- SnPbSeTe [P4/mmm], -3% [001] uniaxial strain: r²SCAN energy relative to the unstrained cell 12.24 meV/atom, uniaxial stress, positive in tension -4.397 GPa
- Zn5SSe3Te [Imm2], under biaxial strain of -0.8% in the (001) plane: Stillinger-Weber (force field) energy relative to the unstrained cell 1.105 meV/atom, mean in-plane stress, positive in tension -0.933 GPa
- Ru4GeSi3 [R3], under biaxial strain of +1% in the (0001) plane: PET-OMat-S (machine-learned potential) energy relative to the unstrained cell 3.203 meV/atom, mean in-plane stress, positive in tension 3.699 GPa
- Bi3Sb [R3m], under biaxial strain of +1% in the (0001) plane: PBEsol energy relative to the unstrained cell 1.668 meV/atom, mean in-plane stress, positive in tension 0.797 GPa
- Pt3PdZn4 [Pmm2], +2.25% biaxial strain in the (001) plane: SevenNet-l3i5 (machine-learned potential) energy relative to the unstrained cell 3.979 meV/atom, mean in-plane stress, positive in tension 1.812 GPa
- H2TeO4 [P212121], -0.75% biaxial strain in the (001) plane: r2SCAN+D3(BJ) energy relative to the unstrained cell 0.400 meV/atom, mean in-plane stress, positive in tension -0.418 GPa
- CaZnO2 [P3m1], under biaxial strain of -2% in the (0001) plane: PET-OMat-S (machine-learned potential) energy relative to the unstrained cell 7.973 meV/atom, mean in-plane stress, positive in tension -5.518 GPa
- WMoO6 [P4mm], under biaxial strain of +1.5% in the (001) plane: PBE energy relative to the unstrained cell 7.602 meV/atom, mean in-plane stress, positive in tension 5.835 GPa